formula & space group & theory & remark & energy of mixing ΔE$_{mix}$ (reference states: Y$_2$NO and Y$_2$CO, both in space group R-3m) [meV/atom] \\
\hline
Y$_6$CN$_2$O$_3$ & C2/m & AM05 & doubtful: it includes the strain energy of another functional's geometry & -30.19 \\